formula & system & functional & remark & 0 K thermochemical limit for the reaction [eV] \\
\hline
gas-phase dissociative ionization e⁻ + V(O)Me → VMe⁺ + O + 2 e⁻ & - & r2SCAN-D4//ωB97X-D3(BJ) & not checked against measurements; a structure keeps a stray imaginary mode & 13.54 \\
the gas-phase ion-pair formation e⁻ + GeF4(thf) → GeF3(thf)⁺ + F⁻ + e⁻ & thf: tetrahydrofuran & PBE0-D3(BJ)//ωB97X-D3(BJ) & not checked against measurements & 8.54 \\